DFT results

compound, space group, system, theory, remark, Voronoi atomic spin population ρ [electrons]
silicon, -, "Au-Li pair (Au_{Si}–Li_{i}), charge 0, spin 1, about C3v symmetry, nucleus: Au with 4 Si at 2.36 to 2.45 Å and 1 Li at 2.48 Å, part of the defect and with the most spin", PBEsol on HSE06 geometries, the ground state is unsure, 0.288
zinc-blende SiGe, F-43m, "interstitial F next to interstitial O, an ordered alloy, charge 0, spin 1/2, about Cs symmetry, nucleus: Ge with 3 Si at 2.38 to 2.40 Å and 1 O at 2.61 Å, with the most spin", r²SCAN on HSE06 geometries, this charge is never the stable one; sensitive to the k-mesh, 0.327